Calculated properties

perovskite SrTiO3 with 4 Ba for Sr in 8 formula units, one quasi-random cell, (111) film at 0% biaxial strain, space group Cc by r2SCAN+rVV10 (remark: not checked against measurements; for one orientation of the dopants) => VBM O fraction 0.99, fraction of Ti character at the bottom of the conduction band 0.91, fraction of O character at the bottom of the conduction band 0.06
rock-salt MgO with 1 Zr for Mg and 1 Mg vacancy in 16 formula units, lowest arrangement found, stress-free, space group I4/mmm by r2SCAN+rVV10 (remark: not checked against measurements) => VBM O fraction 0.97, fraction of Zr character at the bottom of the conduction band 0.76, fraction of O character at the bottom of the conduction band 0.23
perovskite SrZrO3 with 1 La for Sr and 1 K for Sr in 8 formula units, lowest arrangement found, stress-free, space group Pm by r2SCAN+rVV10 (remark: not checked against measurements) => VBM O fraction 0.96, fraction of Zr character at the bottom of the conduction band 0.83, fraction of O character at the bottom of the conduction band 0.07, fraction of Sr character at the bottom of the conduction band 0.07
SrZrO₃ (perovskite, 8 f.u.) with Zn-for-Zr substitution (×1) and O vacancy (×1), minimum-energy configuration among those examined, symmetry P1, at zero applied stress by r2SCAN+rVV10 (remark: not checked against measurements) => VBM O fraction 0.75, VBM Zn fraction 0.21, fraction of O character at the bottom of the conduction band 0.37, fraction of Sr character at the bottom of the conduction band 0.26, fraction of Zr character at the bottom of the conduction band 0.21, fraction of Zn character at the bottom of the conduction band 0.17
superlattice of alternating (001) layers of perovskite BaTiO₃ and BaZrO₃, alternating 1 and 1 cation layers, stress-free, Amm2 symmetry by r2SCAN+rVV10 (remark: not checked against measurements) => VBM O fraction 0.99, fraction of Ti character at the bottom of the conduction band 0.68, fraction of Zr character at the bottom of the conduction band 0.23, fraction of O character at the bottom of the conduction band 0.07
RP-type layered perovskite Sr₅Sn₄O₁₃, stress-free, space group Cmc21 by r2SCAN+rVV10 (remark: not checked against measurements) => VBM O fraction 0.95, fraction of O character at the bottom of the conduction band 0.48, fraction of Sn character at the bottom of the conduction band 0.47, fraction of Sr character at the bottom of the conduction band 0.06
Ce-doped rutile TiO₂ (1 Ce replacing Ti in 16 formula units), no applied stress, monoclinic Cm by r2SCAN+rVV10 (remark: not checked against measurements; the rutile cell can't hold a distortion that may lower it) => VBM O fraction 0.98, fraction of Ce character at the bottom of the conduction band 0.96
perovskite SrTiO₃ with 1 Bi and 1 Na both substituting for Sr per 8 formula units, minimum-energy configuration among those examined, symmetry P1, at zero applied stress by r2SCAN+rVV10 (remark: not checked against measurements; functionals give different space groups) => VBM O fraction 0.98, fraction of Ti character at the bottom of the conduction band 0.94
Mg-substituted perovskite BaZrO₃ (1 Mg on Ba sites per 8 formula units), stress-free, space group Amm2 by r2SCAN+rVV10 (remark: not checked against measurements) => VBM O fraction 0.99, fraction of Zr character at the bottom of the conduction band 0.86, fraction of O character at the bottom of the conduction band 0.08, fraction of Ba character at the bottom of the conduction band 0.06
rock-salt SrO with 1 Ba for Sr in 16 formula units, stress-free, space group Im-3m by r2SCAN+rVV10 (remark: not checked against measurements) => VBM O fraction 0.88, VBM Ba fraction 0.06, VBM Sr fraction 0.06, fraction of Sr character at the bottom of the conduction band 0.93, fraction of Ba character at the bottom of the conduction band 0.05
Ruddlesden-Popper-type Sr₄Ti₃O₁₀ with hafnium substituting for 2 of the titanium atoms in 2 formula units, lowest-energy config. found, stress = 0, SG P21/c by r2SCAN+rVV10 (remark: not checked against measurements; the Ruddlesden-Popper cell can't hold tilts that may lower it; its symmetry isn't settled) => VBM O fraction 0.93, VBM Hf fraction 0.05, fraction of Ti character at the bottom of the conduction band 0.95
perovskite BaZrO₃ with 1 In and 1 Ta both substituting for Zr per 8 formula units, lowest-energy config. found, stress = 0, SG P1̄ by r2SCAN+rVV10 (remark: not checked against measurements; its symmetry isn't settled) => VBM O fraction 0.87, VBM In fraction 0.10, fraction of Zr character at the bottom of the conduction band 0.53, fraction of Ta character at the bottom of the conduction band 0.38, fraction of O character at the bottom of the conduction band 0.06